HISS run on Ni2AlP (space group P21/c) finished: calculated energy band gap = 0.00 eV
HSE06 run on ZrAu₂Al₂, (100) film, thickness ≈ 8 Å, Ga substituted for the outermost Al finished: calculated energy band gap = 0.00 eV